Simulation summary

When monoclinic In6AgCuNi4 (P2/m, monoclinic) ([100] axis strained uniaxially by +0.8%) is calculated with PET-MAD-S 1.6 (machine-learned potential), the atomic volume is 18 A^3/atom. We ran r2SCAN on triclinic Tl3ZnAsSe4 (P1, triclinic) ((001) biaxial strain, ε = +0.5%) and found that its atomic volume is 29 A^3/atom.